Calculated properties

[optB88-vdW//rev-vdW-DF2] the reaction RuCl3* → RuCl2* + Cl* on Ru(0001) (remark: this method puts whole depositions too far uphill): surface reaction energy ΔE, each adsorbate in its own cell = -0.86 eV